At the r2SCAN+rVV10 level, an isolated Zn adatom on TiN(111) with O adsorbed at full coverage on the would-be N sites of the next layer (remark: an idealized termination) shows a nearest O neighbor distance at the minimum-energy binding site of 3.06 angstrom, a had at the global-minimum site (zero at the clean surface's outermost atom) of 2.76 angstrom, a Bader partial charge at the energetically preferred site of 0.08 e and a magnitude of the Hirshfeld atomic spin population N↑ − N↓ of the adatom at the minimum-energy site of 0.00 μ_B.